[r2SCAN+SOC] AgNO3 (R3m), holes: S at carrier concentration 1e+18 cm⁻³ and T = 900 K = 861 μV/K, S at carrier concentration 1e+19 cm⁻³ and T = 900 K = 662 μV/K, S at carrier concentration 1e+20 cm⁻³ and T = 900 K = 464 μV/K, S at carrier concentration 1e+21 cm⁻³ and T = 900 K = 267 μV/K
[r2SCAN+SOC] tetragonal O25 Ta9 V1 (I-4, no. 82), conduction-band electrons: S at carrier concentration 1e+18 cm⁻³ and T = 900 K = -683 μV/K, S at carrier concentration 1e+19 cm⁻³ and T = 900 K = -485 μV/K, S at carrier concentration 1e+20 cm⁻³ and T = 900 K = -286 μV/K, S at carrier concentration 1e+21 cm⁻³ and T = 900 K = -92 μV/K
[r2SCAN+SOC] cubic O6 Sc3 Y1 (Ia-3, no. 206), conduction-band electrons: S at carrier concentration 1e+18 cm⁻³ and T = 900 K = -645 μV/K, S at carrier concentration 1e+19 cm⁻³ and T = 900 K = -447 μV/K, S at carrier concentration 1e+20 cm⁻³ and T = 900 K = -253 μV/K, S at carrier concentration 1e+21 cm⁻³ and T = 900 K = -84 μV/K
[HSE06+SOC] tetragonal Ag2 Ge1 Mg1 Te4 (I-42m, no. 121), conduction-band electrons: S at carrier concentration 1e+18 cm⁻³ and T = 900 K = -312 μV/K, S at carrier concentration 1e+19 cm⁻³ and T = 900 K = -354 μV/K, S at carrier concentration 1e+20 cm⁻³ and T = 900 K = -198 μV/K, S at carrier concentration 1e+21 cm⁻³ and T = 900 K = -81 μV/K